Calculated properties

CH3CH2I* dissociation to CH2CH2I* + H* on CH2CHCHCH2/Ru(0001) with 2.0 CH2CHCHCH2 species/nm² (supercell area of 1.02 nm²) was studied in harmonic transition-state theory on RPBE//rev-vdW-DF2 (remark: the saddle is mainly another motion than the bond's breaking; further bonds break past the saddle), where its log10 of the rate constant of the forward reaction in s⁻¹ at 200 °C equals 8.7, its log10 of the rate constant of the forward reaction in s⁻¹ at 300 °C equals 9.4 and its log10 of the rate constant of the forward reaction in s⁻¹ at 400 °C equals 9.8. Within harmonic transition-state theory on RPBE//rev-vdW-DF2, N2O(ads) → NO(ads) + N(ads) on Mo(110) at a Cl precoverage of 8.9 nm⁻² (supercell area of 1.12 nm²) (remark: the layer rearranges into a higher form than its reference, and a lower one may exist; an adsorbed state may be short-lived; the reactant is unbound in this method, so this means little) is found to have a log10 of the rate constant of the forward reaction in s⁻¹ at 200 °C of 9.3, a log10 of the rate constant of the forward reaction in s⁻¹ at 300 °C of 10.0 and a log10 of the rate constant of the forward reaction in s⁻¹ at 400 °C of 10.5. RhO2* → RhO* + O* on Rh(100) was studied in harmonic transition-state theory on r²SCAN+rVV10//rev-vdW-DF2 (remark: the same calculation in rev-vdW-DF2 missed its lab check on barriers), where its log10 of the rate constant of the forward reaction in s⁻¹ at 200 °C equals 7.8, its log10 of the rate constant of the forward reaction in s⁻¹ at 300 °C equals 8.8, its log10 of the rate constant of the forward reaction in s⁻¹ at 400 °C equals 9.5 and its log10 of the reverse rate constant in s⁻¹ at 300 °C, per site at unit coverages equals 9.1. Within harmonic transition-state theory on optB88-vdW//rev-vdW-DF2, H scission step BH2OC(CF3)(CHC(CF3)(O))* → BHOC(CF3)(CHC(CF3)(O))* + H* on the (211) facet of Ir (remark: the same calculation in rev-vdW-DF2 missed its lab check on barriers; a bond is so stretched that an adsorbate may be little more than its pieces; a lower, chelated state may have been missed; the barrier may be far too high, as the path may not begin at the reactant's lowest pose) is found to have a log10 of the rate constant of the forward reaction in s⁻¹ at 200 °C of 9.6, a log10 of the rate constant of the forward reaction in s⁻¹ at 300 °C of 10.1 and a log10 of the rate constant of the forward reaction in s⁻¹ at 400 °C of 10.4.